First-principles data

1. triclinic ZrTiSe$_{4}$ (P$\bar{1}$): GGA-PBEsol mean distance from Ti to its 7 nearest neighbours 2.641 Å
2. monoclinic titanium(IV) sulfide (TiS$_{2}$) (P2$_{1}$/c): r²SCAN mean distance from Ti to its 7 nearest neighbours 2.494 Å